Calculated properties

With LDA, we obtain for ZnO with dual cation substitution by Na (8.33%) and Y (8.33%) in the layered-hexagonal (h-BN-type) phase, layers held planar (fully relaxed, single Zn40Na4Y4O48 SQS) (remark: not checked against measurements) an energy referenced to the wurtzite polymorph of 71.3 meV per formula unit.
Calculations on an ordered monolayer of the thiol C6H6S (R-SH → RS* + ½ H2, R = phenyl) on bare Ti(0001) surface (grafting density 4.49 molecules/nm², 2 per simulation cell) with rev-vdW-DF2 (remark: not checked against measurements; r2SCAN+rVV10's magnetism here may be an artefact) yield a work function Φ of the uncoated substrate of 4.59 eV.